Simulation summary

MgRh₂S₄ [Fd-3m] by DFT (r2SCAN) → heat of formation -0.89 eV atom⁻¹
CsRbIr₂Ta₂O₁₂ [Imm2] by DFT (r2SCAN) → magnetization M 0.00 Bohr magnetons per atom
Zr₃B₄N(10-15) slab [P-6m2] by DFT (r2SCAN) → specific surface energy 2.68 J/m²
SrCu₂Sn₂Te₄ [Cm] by r2SCAN+rVV10 → minimum optical vibrational frequency 26 cm-1, top of the phonon spectrum at Γ with the LO–TO correction applied 181 cm-1